Calculated properties

BeHSbSr (P3m1, #156), (112̄0) face, thickness t = 16.8 Å by HISS+SOC → theoretical band-gap energy 1.74 eV
vanadium aluminum nitride V₂AlN (P6₃/mmc, #194) by PBEsol+DMFT → theoretical band-gap energy 0.00 eV
cesium mercury bromide Cs₂HgBr (Cmcm, #63) by HSE06 → theoretical band-gap energy 0.00 eV
Mg-Au-Zn compound Mg₃Au₂Zn₄ (C2/m, #12), (010) face, thickness t = 8.5 Å by r2SCAN → theoretical band-gap energy 0.00 eV
Hg₂Se₃Te₂Zn₃ (R3m, #160), (112̄0) face, thickness t = 8.5 Å by HSE06 → theoretical band-gap energy 1.88 eV
As₂Ni₃Sb₂ (P2₁/c, #14), (010) face, thickness t = 15.9 Å by HSE06 → theoretical band-gap energy 0.00 eV
La2Ni3Pd4 (Fmmm) by HSE12s → theoretical band-gap energy 0.00 eV
Y3Te2S2 (C2/m), (001) surface, 7.2 Å film by HSEsol → theoretical band-gap energy 0.00 eV
CsYCdBr6 (P312), (11-20) surface, 7.2 Å film by HSE06 → theoretical band-gap energy 4.60 eV
platinum tin vanadium selenide PtSnV₂Se₈ (C2/m, #12), two-dimensional crystal, 1 layer thick by PBEsol+DMFT → theoretical band-gap energy 0.00 eV
SrTa2O6, (010) film, about 8 Å thick (on the ordered crystal's own axes), with Sb for the outermost Ta by HSE06 → theoretical band-gap energy 4.19 eV
Ir-Rh compound Ir₃Rh, (111) surface slab, around 9 angstroms thick, outermost rhodium swapped out for iron by HISS → theoretical band-gap energy 0.00 eV
As₄GaIn₄P (Cm, #8) by HISS → theoretical band-gap energy 0.99 eV
Ir-Zn compound Ir₃Zn₇ (C2/m, #12), (100) face, thickness t = 6.7 Å by r2SCAN+SOC → theoretical band-gap energy 0.00 eV
Ba-Mg compound BaMg₃ (Fm3̄m, #225), (110) face, thickness t = 11.0 Å by HSE06 → theoretical band-gap energy 0.00 eV
Ti-Pd compound TiPd₄ (I4/m, #87), (001) face, thickness t = 3.8 Å by mBEEF → theoretical band-gap energy 0.00 eV
Ta-V-Mo compound Ta₂VMo₃ (P4/mmm, #123), (101) face, thickness t = 9.0 Å by HSE06 → theoretical band-gap energy 0.00 eV
V-Cr compound V₄Cr (R3̄m, #166), (101̄1) face, thickness t = 13.8 Å by HSEsol → theoretical band-gap energy 0.00 eV
Ni4InSn6 (I-42m), (001) surface, 14.1 Å film by HSE06 → theoretical band-gap energy 0.00 eV
CGe₂Si₃ (P3m1, #156), (112̄0) face, thickness t = 7.3 Å by r2SCAN (remark: doubtful: the gap is so narrow that the bands may be crossed or inverted) → theoretical band-gap energy 0.03 eV
Ta2PtPd4 (C2/m), (100) surface, 4.4 Å film by LDA → theoretical band-gap energy 0.00 eV
Y-Ir-Pd compound Y₄Ir₂Pd (R3̄m, #166) by r2SCAN-L → theoretical band-gap energy 0.00 eV
scandium copper oxide Sc₃CuO (Cmcm, #63) by PBEsol → theoretical band-gap energy 0.00 eV
Na2Li2SrP2 (R-3m), (11-20) surface, 8.8 Å film by HSE12s → theoretical band-gap energy 1.45 eV
Nb3MoRu (Cmcm), (001) surface, 9.0 Å film by HSE06 → theoretical band-gap energy 0.00 eV
Ca-Pt-Ga compound CaPtGa₂ (Cmcm, #63), (001) face, thickness t = 13.8 Å by PBEsol → theoretical band-gap energy 0.00 eV
MgAgZn2 (I-4m2), (100) surface, 4.1 Å film by r2SCAN+D3(BJ) → theoretical band-gap energy 0.00 eV
ordered Cd₀.₅Hg₀.₅S, (100) surface slab, parent-cubic {110} orientation, with a thickness of about 10 Å by HSE06 → theoretical band-gap energy 1.91 eV
CaPtSi (P213) by PBEsol → theoretical band-gap energy 0.00 eV
ordered ScAs₀.₅Sb₀.₅ (P4/mmm, #123), (110) face, thickness t = 11.2 Å by rMS-RPBEl → theoretical band-gap energy 0.00 eV
Fr2Ni3S4 (Fmmm), (110) surface, 5.1 Å film by HSE06 → theoretical band-gap energy 0.71 eV
GaGeN₂Ti₄ (P6̄m2, #187), (112̄0) face, thickness t = 7.5 Å by vdW-DF3-opt1 → theoretical band-gap energy 0.00 eV